Q: What does r2SCAN+rVV10 give for Rb₂Li₂Mg₃H₅F₅ (No. 71)?
A: The density is 2.97 g/cm³, the energy above competing phases is 34 meV/atom and the cohesive energy is 3.49 eV/atom.

Q: What does r²SCAN give for MgGa₂Se₂S₂ (No. 5)?
A: The density is 3.83 g/cm³, the energy above competing phases is 25 meV/atom and the cohesive energy is 3.63 eV/atom.

Q: What does r2SCAN+rVV10 give for LiAgGaAlO₄ (No. 7)?
A: The density is 4.84 g/cm³, the energy above competing phases is 97 meV/atom and the cohesive energy is 5.01 eV/atom.

Q: What does r²SCAN give for Na₄Ba₃Ge₂N₆ (No. 12)?
A: The density is 4.90 g/cm³, the energy above competing phases is 73 meV/atom and the cohesive energy is 3.56 eV/atom.

Q: What does r²SCAN give for LaWB₄ (No. 191)?
A: The density is 9.40 g/cm³, the energy above competing phases is 181 meV/atom, the cohesive energy is 6.45 eV/atom and the states at Fermi level is 0.32 per eV per atom.

Q: What does r²SCAN give for BaTb₂PdO₅ (No. 62)?
A: The density is 8.17 g/cm³ and the energy above competing phases is 23 meV/atom.

Task: estimate the r2SCAN+rVV10 result for SrI₂·6H₂O (No. 150).
Answer: density 2.83 g/cm³, energy above competing phases -12 meV/atom and cohesive energy 3.60 eV/atom
Measurements on it find a density of 2.67 g/cm³ (hexagonal, single crystal).

Task: estimate the r2SCAN+rVV10 result for thortveitite-type Sc₂Ge₂O₇ (No. 12).
Answer: density 4.24 g/cm³, energy above competing phases 37 meV/atom and cohesive energy 6.13 eV/atom